DFT results

gallium nitride GaN, Cu_{Ga} center, charge -1, spin 1/2, about Cs symmetry, nucleus: Cu with 4 N at 1.96 to 2.05 Å, part of the defect and with the most spin by r2SCAN on HSE06 geometries (remark: not checked against measurements) => ⁶³Cu quadrupole coupling constant CQ -127 MHz
ordered Hf0.5Zr0.5O2 in Pc, Cu_{Hf} center, polar orthorhombic phase, Hf and Zr in alternate (001) planes, charge +2, spin 3/2, about C1 symmetry, nucleus: Cu with 4 O at 1.80 to 1.87 Å, part of the defect, 2.78 Å from the atom with the most spin by r2SCAN on HSE06 geometries (remark: not checked against measurements; a lower, rearranged state exists) => ⁶³Cu quadrupole coupling constant CQ 77.8 MHz
low quartz (SiO2), nearest-neighbor N_{O}–Cu_{i} pair, charge +2, spin 1, about C1 symmetry, nucleus: Cu with 1 N at 1.85 Å and 2 O at 1.91 to 2.21 Å, part of the defect, 1.85 Å from the atom with the most spin by r2SCAN on HSE06 geometries (remark: not checked against measurements) => ⁶³Cu quadrupole coupling constant CQ -36.0 MHz
monoclinic ZrO2 in P21/c, Cu_{Zr} center, charge -2, spin 1/2, about C1 symmetry, nucleus: Cu with 4 O at 1.91 to 2.10 Å, part of the defect and with the most spin by DD-PBE0 on HSE06 geometries (remark: not checked against measurements) => ⁶³Cu quadrupole coupling constant CQ 68.3 MHz
zinc-blende Si0.5Ge0.5, Cu_{Si} center, an ordered alloy, charge 0, spin 1/2, about Cs symmetry, nucleus: Cu with 4 Ge at 2.33 to 2.39 Å, part of the defect, 2.39 Å from the atom with the most spin by r2SCAN on HSE06 geometries (remark: not checked against measurements; not the lowest state that a search found; not HSE06's ground state; probably depends on the cell's size; a mean over unlike nuclei or directions; sensitive to the k-mesh; rough, as it's sensitive to the k-mesh; the sign means little, as η is near 1) => ⁶³Cu quadrupole coupling constant CQ 34.8 MHz
wurtzite ZnO in P63mc, Cu on Zn's site next to a vacancy of Zn, charge -2, spin 1/2, about Cs symmetry, nucleus: Cu with 4 O at 1.82 to 2.08 Å, part of the defect and with the most spin by HSE06 (remark: not checked against measurements) => ⁶³Cu quadrupole coupling constant CQ -94.0 MHz, asymmetry parameter η 0.54
bixbyite In2O3, Cu_{In} center, charge 0, spin 1, on the In site with 6 O at a mean 2.18 Å, about S6 symmetry, nucleus: Cu with 6 O at 2.05 to 2.06 Å, part of the defect and with the most spin by HSE06 (remark: not checked against measurements) => ⁶³Cu quadrupole coupling constant CQ 4.79 MHz, asymmetry parameter η 0.00
α-Al2O3 in R-3c, interstitial Cu, charge +2, spin 1/2, about Ci symmetry, nucleus: Cu with 6 O at 1.93 to 2.06 Å and 2 Al at 2.25 Å, part of the defect and with the most spin by r2SCAN on HSE06 geometries (remark: not checked against measurements) => ⁶³Cu quadrupole coupling constant CQ 113 MHz